thermal ALD of Rh on Rh(111) using CpRh(COD) and N2O, doses: 10 Pa for 2 s then 100 Pa for 10 s, with 5 s purges, cod: 1,5-cyclooctadiene
functional: a mean-field microkinetic model on RPBE//rev-vdW-DF2 (worse than guessing on published processes)
remark: this model missed its lab check; the model has no sink for the precursor's carbon, so any that stays limits growth; no growth of Rh; that may be false, as this functional puts deposition too far uphill
net growth per cycle (GPC) of Rh at 100 °C: 0.00 atoms/nm²
net growth per cycle (GPC) of Rh at 200 °C: 0.00 atoms/nm²
net growth per cycle (GPC) of Rh at 300 °C: 0.00 atoms/nm²
net growth per cycle (GPC) of Rh at 400 °C: 0.00 atoms/nm²